First-principles data

* initially clean α-Al₂O₃(11̄02) surface with 0.8 O atoms per nm² each replaced by 2 Cl, lateral cell area of 1.22 nm²: r2SCAN+rVV10 shift of the vacuum level from the unmodified surface (against the potential deep in the slab) 0.84 eV
* PtSSe over PtSe₂ (S, Pt and Se planes from the bottom up) at the AbC AcB/AbC BaC midpoint stacking, stacking written from the bottom layer up, anion sites capitalized, lattice mismatch fully accommodated by strain: optB86b-vdW (remark: not checked against measurements; sensitive to the choice of valence shells) energy relative to AbC AcB stacking 23.08 meV per unit cell, interlayer spacing between the facing atomic planes 2.896 Å
* gaseous GeMe3(CH2Ph), name: (benzyl)trimethylgermane: G0W0@ωB97X-D3(BJ)//ωB97X-D3(BJ) binding energy of occupied level 1 (counted from the highest, with levels of like energy grouped) 8.4 eV, binding energy of occupied level 2 (counted from the highest, with levels of like energy grouped) 9.0 eV, binding energy of occupied level 3 (counted from the highest, with levels of like energy grouped) 10.5 eV, binding energy of occupied level 4 (counted from the highest, with levels of like energy grouped) 10.7 eV, binding energy of occupied level 5 (counted from the highest, with levels of like energy grouped) 12.0 eV, binding energy of occupied level 6 (counted from the highest, with levels of like energy grouped) 12.6 eV
* monoclinic Ga₂O₃, oxygen divacancy (Va_O–Va_O), +1 charge state, spin-1/2, at O sites with 3 and 3 Ga neighbors at average distances of 1.91 and 1.87 Å respectively, near-C1 symmetry: HSE06 (remark: this charge is never the stable one) net spin on all the Ga atoms 0.69 electrons, net spin on all the O atoms 0.31 electrons
* gaseous SiMe3Cl, name: chlorotrimethylsilane: binary-encounter-Bethe (BEB) theory on G0W0 levels//ωB97X-D3(BJ) (remark: not checked against measurements) electron-impact ionization rate coefficient (Maxwellian electrons, kT = 2 eV) 2.7e-16 m³/s, electron-impact ionization rate coefficient (Maxwellian electrons, kT = 3 eV) 2.7e-15 m³/s, electron-impact ionization rate coefficient (Maxwellian electrons, kT = 5 eV) 2e-14 m³/s, electron-impact ionization rate coefficient (Maxwellian electrons, kT = 10 eV) 1.1e-13 m³/s
* Si–Ge bond oxidation reaction between Si(OH)₃-GeH₃ (cluster representation of SiGe) and the aqueous H₂O₂/HF system, 3 additional explicit waters, 1 M preassociated etchant, alternative (not the lowest) path, multistep oxidation: ωB97M-V/SMD//B3LYP-D4 (remark: this method missed its lab check; probably too high, as this functional overestimates saddles with a long O-O bond; ωB97M-V's barriers for Ge and SiGe are far above those from measured etch rates) Gibbs energy barrier at 25 °C (largest rise from the reactants or any minimum reached first) 110.3 kJ/mol
* hydroxylated bixbyite Y2O3(111), with 3.1 bridging OH per nm², etch step HF(g) → F (on 1 Y) + H (on 1 O) (HF splitting its H-F bond, starting over Y and O), lateral cell area of 1.94 nm²: r2SCAN+rVV10 (remark: not checked against measurements; no saddle was found) activation barrier (from the start of the path) 0.00 eV
* 4H-SiC, gold atom occupying a silicon lattice site (Au_Si), 4H polytype, charge 0, spin 3/2, on the hexagonal site of Si, about C3v symmetry, nucleus: C with 4 Si at 1.88 to 1.89 Å, 4.77 Å from the atom with the most spin, mean of 3 alike: HSE06 isotropic ¹³C hyperfine coupling a 5.03 MHz, axial ¹³C hyperfine coupling b (A∥ = a + 2b) 1.24 MHz, net spin on the atom (in its Voronoi cell) 0.033 electrons, net s spin on the atom (in its PAW sphere) 0.003 electrons, net p spin on the atom (in its PAW sphere) 0.019 electrons
* CH₃C(CH)OH* → CH₃C(CH)O* + H*, Al/Cu-terminated η2-CuAl(001), axes b < c < a: harmonic transition-state theory on RPBE//rev-vdW-DF2 log10 of the forward rate constant in s⁻¹ (200 °C) 9.8, log10 of the forward rate constant in s⁻¹ (300 °C) 10.4, log10 of the forward rate constant in s⁻¹ (400 °C) 10.8, log10 of the backward rate constant in s⁻¹ (300 °C, per site at unit coverages) 0.5
* Cd-alloyed CaTiO₃ perovskite with 1 Cd on the Ca sublattice per 8 formula units, zero stress, Pm, pseudocubic a ≤ b ≤ c: PBEsol (remark: not checked against measurements; the perovskite cell's tilts and polarity may come from its cation order; includes local shifts around the defects) mean polar displacement of Ti along a 0.000 Å, mean polar displacement of Ti along b 0.038 Å, mean polar displacement of Ti along c 0.064 Å
* fluorinated monoclinic ZrO2(001), with 7.5 bridging F per nm², etch step HBr(g) → Br (on 1 Zr) + H (on 1 O) (HBr splitting its H-Br bond, starting over Zr and O), periodic slab with a lateral area of 1.07 nm²: HSE06-D3(BJ)//r2SCAN+rVV10 (remark: not checked against measurements) reaction energy (from the separated reactants to the product) -1.42 eV
* reaction Ir(MeCp)(chd)* → Ir(cyclo[C(CH2)CHCHCHCH])(chd)* + H* on Ir(211), chd: 1,3-cyclohexadiene: harmonic transition-state theory on rev-vdW-DF2 (remark: this method missed its lab check on barriers; an adsorbate's ring lies on the surface, and has nearly left its metal) log10 of the forward rate constant in s⁻¹ (200 °C) -0.3, log10 of the forward rate constant in s⁻¹ (300 °C) 2.1, log10 of the forward rate constant in s⁻¹ (400 °C) 3.7